Simulation summary

Task: estimate the the mean of r2SCAN and BEEF-vdW result for oxygen on a monolayer of Pd on Ru(0001), after 30 L of O2 at 400 K.
Answer: incremental adsorption energy per atom for the last O atoms -0.77 eV and E_ads,avg(O) -0.76 eV

Q: What does r2SCAN (VASP, runs: 128) give for the oxygen left on a one-atom-thick molybdenum overlayer on the (110) face of tungsten by an exposure of 114 L to O2 at 400 K?
A: The incremental adsorption energy per atom for the last O atoms is -3.40 eV and the E_ads,avg(O) is -4.11 eV.

Q: What does the mean of r2SCAN and BEEF-vdW give for O on Ti(0001) exposed to 100 L O2 at 250 K (remark: a bulk oxide is more stable)?
A: The incremental adsorption energy per atom for the last O atoms is -4.48 eV and the E_ads,avg(O) is -5.47 eV.

Task: estimate the the mean of r2SCAN and BEEF-vdW result for the oxygen left on a one-atom-thick platinum overlayer on the (0001) face of ruthenium by an exposure of 3 L to O2 at 350 K.
Answer: incremental adsorption energy per atom for the last O atoms -0.37 eV and E_ads,avg(O) -0.31 eV

Q: What does BEEF-vdW (VASP) give for O on Ni(111) exposed to 3 L O2 at 350 K?
A: The incremental adsorption energy per atom for the last O atoms is -2.17 eV and the E_ads,avg(O) is -2.19 eV.

Task: estimate the BEEF-vdW (VASP) result for O on Pt(111) exposed to 1 L O2 at 450 K.
Answer: incremental adsorption energy per atom for the last O atoms -0.95 eV and E_ads,avg(O) -0.95 eV

Q: What does the mean of r2SCAN and BEEF-vdW give for oxygen on a monolayer of Rh on Ir(111), after 100 L of O2 at 600 K?
A: The incremental adsorption energy per atom for the last O atoms is -1.04 eV and the E_ads,avg(O) is -1.68 eV.

Q: What does BEEF-vdW (VASP) give for O on Co(0001) exposed to 1000 L O2 at 600 K?
A: The incremental adsorption energy per atom for the last O atoms is -1.31 eV and the E_ads,avg(O) is -1.95 eV.

Q: What does the mean of r2SCAN and BEEF-vdW give for oxygen on Pd(111), after 100 L of O2 at 300 K?
A: The incremental adsorption energy per atom for the last O atoms is -1.39 eV and the E_ads,avg(O) is -1.41 eV.

Task: estimate the BEEF-vdW (VASP) result for O on Rh(111) exposed to 4.9 L O2 at 450 K.
Answer: incremental adsorption energy per atom for the last O atoms -1.69 eV and E_ads,avg(O) -1.70 eV

Task: estimate the r2SCAN (VASP) result for the oxygen left on a one-atom-thick palladium overlayer on the (111) face of platinum by an exposure of 100 L to O2 at 300 K.
Answer: incremental adsorption energy per atom for the last O atoms -1.45 eV and E_ads,avg(O) -1.46 eV

Q: What does BEEF-vdW (VASP, hop ceiling: 10) give for O on Nb(110) exposed to 1.3 L O2 at 350 K?
A: The incremental adsorption energy per atom for the last O atoms is -4.54 eV and the E_ads,avg(O) is -4.58 eV.